Simulation summary

Q: What does r2SCAN give for Na2SrZn2O4 (space group C2/m)?
A: The CBM effective mass is 0.41 m_0.

Q: What does r2SCAN give for Nb<sub>2</sub>ZnEu<sub>3</sub>O<sub>9</sub> (space group P-3m1)?
A: The CBM effective mass is 0.79 m_0.

Task: estimate the r2SCAN+U result for Gd3Fe4AmO12 (space group Pm).
Answer: CBM effective mass 14.00 m_0

Q: What does r2SCAN+rVV10 give for IrSeI (space group C2/m)?
A: The CBM effective mass is 0.47 m_0.